compound	space group	functional	bulk modulus [GPa]	experiment
α-PbO2-type magnesium fluoride	-	r²SCAN	102	bulk modulus 69 GPa (α-PbO2 type)
PbHfS3	Pnma	r²SCAN	32	-
orthorhombic rubidium zinc hydride (Rb$_{2}$ZnH$_{4}$)	Pnma	r²SCAN	17	-
orthorhombic intermetallic ScCu$_{6}$Al$_{6}$	Immm	r²SCAN	129	-